HSE06@PBE gives Sn2GeSiO8 in Cmm2 a calculated max. energy gap near E<sub>F</sub> of 3.605 eV and a calculated HOMO-LUMO energy gap ΔE<sub>HL</sub> of 3.605 eV.
SCAN gives a substitutional Ag dopant in hcp cobalt metal in #194 (doped with 6.25% silver and biaxially strained by -1.2% in the (0001) plane) a N(E) within ~0.4 eV of E<sub>F</sub> of 0.790 states/eV per atom, a spin polarisation in the vicinity of the Fermi level of -70.47 %, a net μ<sub>spin</sub> per cell of 25.75 μ_B and a maximum site-projected spin moment of 1.793 μ_B.
PBEsol gives a two-dimensional crystal of TaS<sub>2</sub> (tantalum disulphide) a work function φ of 5.9 eV.
MEAM (force field) predicts that Co<sub>2</sub>Ni in #164 has an elastic stiffness constant C<sub>44</sub> of 79.21 GPa, an isotropic Poisson ratio (VRH) of 0.313, a polycrystalline P-wave velocity of 6.053 km/s, a transverse sound velocity v<sub>t</sub> of the polycrystalline aggregate of 3.157 km/s and a Debye temperature Θ<sub>D</sub> from the average sound velocity of 472.8 K.
PBE predicts that TiW<sub>2</sub> in #69 has a cell volume per atom of 16 Å³/atom.
PBEsol predicts that a (10-10)-oriented surface of α-disodium disulfide (11.1 Å thick film) has a calculated lowest direct bandgap of 1.039 eV.
revPBE+D3(BJ) gives a (11-20)-oriented surface of CGeSi<sub>2</sub> in #160 (8.3 Å thick film) (remark: doubtful: it includes the strain energy of another functional's geometry) a specific surface energy of 0.9 J m⁻².
PBE predicts that a (11-20)-oriented surface of LiS<sub>2</sub>Y in #166 (7.7 Å thick film) (remark: doubtful: it includes the strain energy of another functional's geometry) has a specific surface energy of 0.8 J m⁻².